Calculated properties

Within SevenNet-0+D3(BJ) (machine-learned potential), the gallium aluminum oxide GaAlO3 (space group Cm, no. 8) (-2% biaxial strain in the (001) plane) is found to have an elastic strain energy of 8.096 meV per atom and an average in-plane stress (tensile positive) of -6.400 GPa.

beta-SiC (-2% biaxial strain in the (111) plane) was studied in Tersoff (force field), where its elastic strain energy equals 15.96 meV per atom and its average in-plane stress (tensile positive) equals -12.79 GPa.

Within PBEsol, GeSi2N4 (space group Cc, no. 9) (-2.25% biaxial strain in the (001) plane, other dimensions held) is found to have an elastic strain energy of 19.99 meV per atom and an average in-plane stress (tensile positive) of -14.32 GPa.

Mo2SeTe3 (space group P3m1, no. 156) (+1.5% uniaxial strain along [11-20], other dimensions held) was studied in rev-vdW-DF2, where its elastic strain energy equals 2.074 meV per atom and its uniaxial tensile stress (negative in compression) equals 1.923 GPa.

Within PBE+D3, the bismuth telluride Bi2Te3 (space group R-3m, no. 166) (+1% biaxial strain in the (0001) plane, other dimensions held) is found to have an elastic strain energy of 1.958 meV per atom and an average in-plane stress (tensile positive) of 0.883 GPa.

Within PBEsol, GeSiC2 (space group P3m1, no. 156) (+1% biaxial strain in the (0001) plane) is found to have an elastic strain energy of 3.524 meV per atom and an average in-plane stress (tensile positive) of 5.210 GPa.

Within PET-OMat-S (machine-learned potential), the tungsten molybdenum oxide WMoO6 (space group Pmm2, no. 25) (-1.2% biaxial strain in the (001) plane) is found to have an elastic strain energy of 5.628 meV per atom and an average in-plane stress (tensile positive) of -5.229 GPa.

Within MACE-MPA-0 (machine-learned potential), the barium strontium hafnium oxide BaSrHf2O6 (space group Fm-3m, no. 225) (+0.8% biaxial strain in the (110) plane) is found to have an elastic strain energy of 1.836 meV per atom and an average in-plane stress (tensile positive) of 2.487 GPa.

HfZr intermetallic (space group P-6m2, no. 187) (+1% biaxial strain in the (0001) plane) was studied in SevenNet-l3i5 (machine-learned potential), where its elastic strain energy equals 1.110 meV per atom and its average in-plane stress (tensile positive) equals 0.809 GPa.

Sn3Ge2SiN8 (space group Pm, no. 6) (-1.5% uniaxial strain along [100]) was studied in PBE, where its elastic strain energy equals 1.296 meV per atom and its uniaxial tensile stress (negative in compression) equals -1.816 GPa.

Within PBE, Sn3Ge3Si4 (space group Imm2, no. 44) (+3.6% biaxial strain in the (100) plane, other dimensions held) is found to have an elastic strain energy of 26.11 meV per atom and an average in-plane stress (tensile positive) of 4.105 GPa.

Within Stillinger-Weber (force field), Cd2Zn3S4Se (space group R3m, no. 160) (-3.6% biaxial strain in the (0001) plane, other dimensions held) is found to have an elastic strain energy of 34.39 meV per atom and an average in-plane stress (tensile positive) of -7.259 GPa.